First-principles data

* amorphous HfO₂ film surface with an areal OH density of 6.7/nm², reaction O-H* + Hf(NMe2)4 → O-Hf(NMe2)3* + HNMe2 (Hf(NMe2)4 = tetrakis(dimethylamido)hafnium) at a full inhibitor layer of 1-hexyne (bound by BuCCH + OH* → C6H9* + H2O; 5.0 per nm²), less one molecule per cell,, slab cell with a surface area of 1.19 nm²: r2SCAN+rVV10 (remark: not checked against measurements; a surface atom is drawn up, over an unknown barrier; an unconfirmed saddle; one patch of a glass that a learned potential made) transition-state energy relative to the separated reactants 0.77 eV, energy barrier with respect to the adsorbed state 1.60 eV, E_TS(inhibited) − E_TS(uninhibited), each at its best site 2.83 eV
* bare W(110) surface, reaction C9H13O3Si* + H2O → SiPh(OMe)3 + OH* at a full inhibitor layer of trimethoxy(phenyl)silane (bound by SiPh(OMe)3 → SiC9H13O3* + ½ H2; 1.3 per nm²), slab cell with a surface area of 1.48 nm²: RPBE//r2SCAN+rVV10 (remark: r2SCAN+rVV10 missed its lab check on layers' densities and losses; a higher saddle may lie on the way; crowded by its periodic images; some of the layer's molecules broke further as it was packed) transition-state energy relative to the separated reactants 0.76 eV
* bare Ru(0001) surface, reaction Ru(tmm)(CO)3 → Ru(tmm)(CO)3* (between the inhibitors; Ru(tmm)(CO)3 = tricarbonyl(trimethylenemethane)ruthenium) at a full inhibitor layer of (dimethylamino)dimethyl(octyl)silane (bound by SiMe2(nOct)(NMe2) → SiC12H28N* + ½ H2; 1.9 per nm²), slab cell with a surface area of 1.57 nm²: r2SCAN+rVV10 (remark: not checked against measurements; the top may be a constrained point on the way into the layer) transition-state energy relative to the separated reactants -0.33 eV, energy barrier with respect to the adsorbed state 0.68 eV
* TiN (100), bare, reaction C4H7O* + H2O → butanal + OH* at a full inhibitor layer of butanal (bound by butanal → C4H7O* + ½ H2; 5.6 per nm²), slab cell with a surface area of 1.78 nm²: RPBE//r2SCAN+rVV10 (remark: r2SCAN+rVV10 missed its lab check on layers' densities and losses) transition-state energy relative to the separated reactants -0.29 eV, reaction energy from the separated reactants to the separated products, with the surface annealed -1.57 eV
* amorphous Al2O3 with 7.2 OH per nm², reaction O-H* + SiHCl3 → O-SiCl3* + H2, 1.11 nm² cell: r2SCAN+rVV10 (remark: this method missed its lab check on barriers; a higher saddle may lie on the way; one patch of a glass that a learned potential made; other bonds change too; the slab has a lower form) transition-state energy relative to the separated reactants -0.37 eV
* amorphous SiO₂ film surface with an areal OH density of 4.1/nm², reaction O-H* + Ni(dmap)2 → O-Ni(dmap)* + Hdmap (Ni(dmap)2 = bis(1-dimethylamino-2-propoxo)nickel) at a full inhibitor layer of (dimethylamino)trimethylsilane (bound by SiMe3(NMe2) + H* → SiC3H9* + C2H7N; 2.8 per nm²), slab cell with a surface area of 1.45 nm²: ωB97M-V//r2SCAN+rVV10 (remark: not checked against measurements; from a constrained structure, not a true saddle; its electronic state is in doubt; one patch of a glass that a learned potential made; the slab has a lower form) transition-state energy relative to the separated reactants 1.85 eV, E_TS(inhibited) − E_TS(uninhibited), each at its best site 3.48 eV
* amorphous Ta₂O₅ film surface with an areal OH density of 4.7/nm², reaction O-[C5H13O2Si]* + MoCl5 → O-MoCl4* + [C5H13O2Si]Cl at a full inhibitor layer of trimethoxy(propyl)silane (bound by Si(nPr)(OMe)3 + H* → SiC5H13O2* + CH4O; 1.6 per nm²), less one molecule per cell,, slab cell with a surface area of 1.27 nm²: optB88-vdW//r2SCAN+rVV10 (remark: not checked against measurements; a higher saddle may lie on the way; from a constrained structure, not a true saddle; one patch of a glass that a learned potential made; the slab has a lower form) transition-state energy relative to the separated reactants 1.59 eV, energy barrier with respect to the adsorbed state 3.02 eV
* a-MoO₃ surface (4.1 OH nm⁻²) representing the native oxide of molybdenum, reaction O-[C5H5N]* + MoO2Cl2 → O-MoOCl2(O[C5H5N])* at a full inhibitor layer of pyridine (bound by pyridine → C5H4N* + H*; 2.0 per nm²), less one molecule per cell,, slab cell with a surface area of 1.46 nm²: HSE06-D3(BJ)//r2SCAN+rVV10 (remark: not checked against measurements; a lower path may exist; a structure isn't fully relaxed; from a constrained structure, not a true saddle; its electronic state is in doubt; one patch of a glass that a learned potential made) transition-state energy relative to the separated reactants 1.75 eV, energy barrier with respect to the adsorbed state 2.87 eV
* Mo(110)-(2×1)-O (0.5 ML, threefold hollow sites), reaction [C6H6N]* + Hf(NMe2)4 → NMe2* + [C6H6N]Hf(NMe2)3 (Hf(NMe2)4 = tetrakis(dimethylamido)hafnium) at a full inhibitor layer of aniline (bound by aniline → C6H6N* + ½ H2; 3.9 per nm²), slab cell with a surface area of 1.82 nm²: rev-vdW-DF2//r2SCAN+rVV10 (remark: not checked against measurements; from a constrained structure, not a true saddle) transition-state energy relative to the separated reactants 3.13 eV, energy barrier with respect to the adsorbed state 3.80 eV
* bare Cu(111), reaction HfCp(NMe2)3 → Hf(C5H5)(NMe2)2* + NMe2* (HfCp(NMe2)3 = (cyclopentadienyl)tris(dimethylamido)hafnium) at a full inhibitor layer of isopropanol (bound by iPrOH → C3H7O* + ½ H2; 3.4 per nm²), 1.48 nm² cell: rev-vdW-DF2//r2SCAN+rVV10 (remark: not checked against measurements; the inhibitors move aside, over an unknown barrier) transition-state energy relative to the separated reactants 1.89 eV, energy barrier with respect to the adsorbed state 2.47 eV, E_TS(inhibited) − E_TS(uninhibited), each at its best site 2.09 eV, reaction energy from the separated reactants to the adsorbed products 1.60 eV
* bare Rh(111), reaction Ru(EtCp)2 → C14H17Ru* + H* (by C-H scission; Ru(EtCp)2 = bis(ethylcyclopentadienyl)ruthenium), 0.99 nm² cell: rev-vdW-DF2//r2SCAN+rVV10 (remark: r2SCAN+rVV10 missed its lab check on barriers; a higher saddle may lie on the way; crowded by its periodic images; its electronic state is in doubt; r2SCAN+rVV10's magnetism here may be an artefact) transition-state energy relative to the separated reactants -1.43 eV
* clean CoSi₂(111) terminated by a Si-Co-Si trilayer, reaction [C4H9S]* + HfCl4 → Cl* + [C4H9S]HfCl3 at a full inhibitor layer of butanethiol (bound by BuSH → C4H9S* + H*; 3.6 per nm²), less one molecule per cell,, slab cell with a surface area of 1.10 nm²: optB88-vdW//r2SCAN+rVV10 (remark: not checked against measurements) transition-state energy relative to the separated reactants -0.33 eV, energy barrier with respect to the adsorbed state 0.49 eV, reaction energy from the separated reactants to the adsorbed products -0.40 eV, reaction energy to the fully separated products, referenced to the separated reactants 1.11 eV
* pristine NiSi(010) in the Pnma setting, where b is the smallest lattice parameter, reaction [C6H5N]H* + Ru(EtCp)2 → [C6H5N]Ru(EtCp)* + EtCpH (Ru(EtCp)2 = bis(ethylcyclopentadienyl)ruthenium) at a full inhibitor layer of aniline (bound by aniline → C6H6N* + H*; 2.7 per nm²), slab cell with a surface area of 1.13 nm²: optB88-vdW//r2SCAN+rVV10 (remark: not checked against measurements; from a constrained structure, not a true saddle; other bonds change too; the slab has a lower form) transition-state energy relative to the separated reactants 2.36 eV, energy barrier with respect to the adsorbed state 3.59 eV
* Cu₂O(100) with 5.6 bridging OH/nm² (model of native copper oxide), reaction O-H* + MoO2(acac)2 → O-MoO(OH)(acac)2* (MoO2(acac)2 = bis(acetylacetonato)dioxomolybdenum), slab cell with a surface area of 1.43 nm²: optB88-vdW//r2SCAN+rVV10 (remark: r2SCAN+rVV10 missed its lab check on barriers; a higher saddle may lie on the way; an unconfirmed saddle) transition-state energy relative to the separated reactants -0.23 eV
* hexagonal-phase La₂O₃(0001) hydroxylated to 10.0 OH groups/nm², reaction Ru(tmm)(CO)3 → Ru(tmm)(CO)2* + CO (Ru(tmm)(CO)3 = tricarbonyl(trimethylenemethane)ruthenium) at a full inhibitor layer of butanethiol (bound by BuSH + OH* → C4H9S* + H2O; 5.8 per nm²), less one molecule per cell,, slab cell with a surface area of 1.20 nm²: rev-vdW-DF2//r2SCAN+rVV10 (remark: not checked against measurements; from a constrained structure, not a true saddle; the slab has a lower form; the surface has many forms, and lower ones may exist) transition-state energy relative to the separated reactants 3.47 eV, energy barrier with respect to the adsorbed state 4.06 eV, E_TS(inhibited) − E_TS(uninhibited), each at its best site 2.46 eV
* bare Pt(111) surface, reaction MoO2Cl2 → MoO2Cl* + Cl* at a full inhibitor layer of acetic acid (bound by AcOH → C2H3O2* + ½ H2; 7.2 per nm²), slab cell with a surface area of 1.67 nm²: r2SCAN+rVV10 (remark: not checked against measurements; an inhibitor lifts off the surface, over an unknown barrier; from a constrained structure, not a true saddle; includes a rearrangement of the surface; the inhibitors move aside, over an unknown barrier; the top may be a constrained point on the way into the layer) transition-state energy relative to the separated reactants 0.39 eV, E_TS(inhibited) − E_TS(uninhibited), each at its best site 1.98 eV
* bare Co(0001) surface, reaction [C4H9O3P]H* + MoO2Cl2 → [C4H9O3P]MoOCl2(OH)* at a full inhibitor layer of butylphosphonic acid (bound by BuPO3H2 → PC4H10O3* + ½ H2; 5.4 per nm²), slab cell with a surface area of 1.47 nm²: rev-vdW-DF2//r2SCAN+rVV10 (remark: not checked against measurements; a higher saddle may lie on the way; an unconfirmed saddle) transition-state energy relative to the separated reactants 2.21 eV, energy barrier with respect to the adsorbed state 2.57 eV
* bare cubic TaN(100), distorted, reaction HfCl4 → HfCl3* + Cl* at a full inhibitor layer of pyridine (bound by pyridine → C5H4N* + ½ H2; 5.2 per nm²), 1.54 nm² cell: rev-vdW-DF2//r2SCAN+rVV10 (remark: not checked against measurements; from a constrained structure, not a true saddle; the ideal slab's distortion is peculiar to this cell; the reference layer relaxed to a lower form; the top may be a constrained point on the way into the layer) transition-state energy relative to the separated reactants 2.20 eV
* native cobalt oxide, modelled as wurtzite CoO(0001) with 5.7 bridging OH/nm², reaction MoO2Cl2 → MoO2Cl* + Cl* at a full inhibitor layer of butylphosphonic acid (bound by BuPO3H2 → PC4H10O3* + H*; 2.8 per nm²), less one molecule per cell,, slab cell with a surface area of 1.40 nm²: rev-vdW-DF2//r2SCAN+rVV10 (remark: not checked against measurements; the inhibitors move aside, over an unknown barrier; this method nearly closes the oxide's gap) transition-state energy relative to the separated reactants -2.09 eV, E_TS(inhibited) − E_TS(uninhibited), each at its best site -0.02 eV, reaction energy from the separated reactants to the adsorbed products -2.22 eV
* Si(100)-(2×1) surface with one NH₂ and one H per dimer and all NH₂ groups aligned on one side of the row, reaction [C4H9S]* + MoO2Cl2 → Cl* + [C4H9S]MoO2Cl at a full inhibitor layer of butanethiol (bound by BuSH + NH2* → C4H9S* + NH3; 3.4 per nm²), less one molecule per cell,, slab cell with a surface area of 1.18 nm²: rev-vdW-DF2//r2SCAN+rVV10 (remark: not checked against measurements) transition-state energy relative to the separated reactants 0.11 eV, energy barrier with respect to the adsorbed state 1.16 eV, reaction energy from the separated reactants to the adsorbed products -0.70 eV, reaction energy to the fully separated products, referenced to the separated reactants 0.19 eV
* amorphous WO3 with 4.1 OH per nm² (a model of tungsten's native oxide), reaction O-H* + Hf(NMe2)4 → O-Hf(NMe2)3* + HNMe2 (Hf(NMe2)4 = tetrakis(dimethylamido)hafnium) at a full inhibitor layer of butylphosphonic acid (bound by BuPO3H2 + OH* → PC4H10O3* + H2O; 1.4 per nm²), less one molecule per cell,, 1.46 nm² cell: optB88-vdW//r2SCAN+rVV10 (remark: not checked against measurements; from a constrained structure, not a true saddle; may be too low, as electrons probably enter the slab's coarsely sampled conduction band; one patch of a glass that a learned potential made; the true top may be higher) transition-state energy relative to the separated reactants -1.09 eV, E_TS(inhibited) − E_TS(uninhibited), each at its best site 0.37 eV
* amorphous Si₃N₄ surface with 4.3 NH₂ nm⁻² and 4.3 NH nm⁻², reaction N-H* + Cu(hfac)2 → N-Cu(hfac)* + Hhfac (Cu(hfac)2 = bis(hexafluoroacetylacetonato)copper), slab cell with a surface area of 2.33 nm²: r2SCAN+rVV10 (remark: this method missed its lab check on barriers; an unconfirmed saddle; its edge-sharing tetrahedra may be unusually reactive; one patch of a glass that a learned potential made; the saddle may be that of another motion; the slab has a lower form) transition-state energy relative to the separated reactants -0.31 eV
* Si0.5Ge0.5(100), with OH on each dimer's Si and H on its Ge, on alternate sides of the row, reaction O-[C3H9Si]* + Hf(NMe2)4 → O-Hf(NMe2)3* + [C3H9Si]NMe2 (Hf(NMe2)4 = tetrakis(dimethylamido)hafnium) at a full inhibitor layer of (dimethylamino)trimethylsilane (bound by SiMe3(NMe2) + H* → SiC3H9* + C2H7N; 3.3 per nm²), less one molecule per cell,, 1.22 nm² cell: ωB97M-V//r2SCAN+rVV10 (remark: not checked against measurements; from a constrained structure, not a true saddle; one random arrangement of the alloy) transition-state energy relative to the separated reactants 1.25 eV, energy barrier with respect to the adsorbed state 2.22 eV